ScHfCu, (100) film, approx. thickness 8 Å, Li instead of the outermost Cu / DFT-PBEsol (remark: doubtful) / average DOS within approximately ±0.2 eV of the Fermi level 1.328 states/eV per atom / maximum spin magnetic moment on a single atom 0.217 Bohr magnetons
(100) ordered CdS$_{0.6}$Se$_{0.4}$ surface (Immm), 5.8 Å thick / DFT-PBEsol / average DOS within approximately ±0.2 eV of the Fermi level 0.333 states/eV per atom
(10-11) Au$_{4}$InGa$_{2}$ surface (R-3m), 3.6 Å thick / hybrid DFT (HSE06) / average DOS within approximately ±0.2 eV of the Fermi level 0.259 states/eV per atom
Ti$_{2}$Se$_{3}$ (R-3c) / DFT-PBEsol / average DOS within approximately ±0.2 eV of the Fermi level 0.807 states/eV per atom
Ni4Zn3Ge (I4/mmm), (100) surface, 9.6 Å film / DFT (LDA) / average DOS within approximately ±0.2 eV of the Fermi level 0.528 states/eV per atom
BaAg$_{2}$Al, (11-20) film, ca. 11 Å thick, in the ordered crystal's own setting, outermost Ag sites occupied by Cu / DFT-PBEsol / average DOS within approximately ±0.2 eV of the Fermi level 0.739 states/eV per atom
Ag$_{4}$Cu, (001) film, thickness ≈ 11 Å, indexed as {103} in the underlying tetragonal cell / hybrid DFT (HSE06) / average DOS within approximately ±0.2 eV of the Fermi level 0.228 states/eV per atom
(101) Nb$_{2}$WSi$_{2}$ surface (P4/mbm), 9.3 Å thick / HISS+SOC / average DOS within approximately ±0.2 eV of the Fermi level 0.416 states/eV per atom
NbMoS$_{3}$Se (Pm), sheet, 1 monolayer / TM / average DOS within approximately ±0.2 eV of the Fermi level 0.566 states/eV per atom
FeGaGe (Fddd), (010) surface, 6.4 Å film / DFT-PBEsol / average DOS within approximately ±0.2 eV of the Fermi level 0.798 states/eV per atom / spin polarization around the Fermi energy -38.02 % / maximum spin magnetic moment on a single atom 1.649 Bohr magnetons
TaPtS$_{2}$Se$_{2}$ (Cm), sheet, N = 2 layers / r²SCAN+D3(BJ) / average DOS within approximately ±0.2 eV of the Fermi level 0.591 states/eV per atom
VHf2TaC4 (R-3m), (11-20) surface, 7.9 Å film / hybrid DFT (HSE06) / average DOS within approximately ±0.2 eV of the Fermi level 0.167 states/eV per atom